| Crystal | System | Functional | Remark | Isotropic ¹¹⁵In hyperfine coupling [MHz] | Principal ¹¹⁵In hyperfine value (smallest in size) [MHz] | Principal ¹¹⁵In hyperfine value (middle in size) [MHz] | Principal ¹¹⁵In hyperfine value (largest in size) [MHz] |
|---|---|---|---|---|---|---|---|
| amorphous InGaZnO4 with a low mass density of 5.24 g cm⁻³ | In atom (neighbours O at 2.04, 2.11, 2.16 and 2.51 Å; nearest metal Zn at 3.05 Å; 1.94 Å from the defect) with the most spin in its sphere at an O vacancy with one H 4.1 Å away (charge 0; as H on metal; the missing O was bonded to 2 In and 1 Zn; the metals nearest to the vacant site are In at 1.8 Å, In at 1.9 Å, Zn at 2.2 Å, Zn at 2.5 Å and In at 3.5 Å) | LAK on r2SCAN geometries | not checked against measurements; a learned potential made the glass; the isotropic part lacks core polarization; this form is never the stable one in HSE06 | 2721 | 2638 | 2643 | 2882 |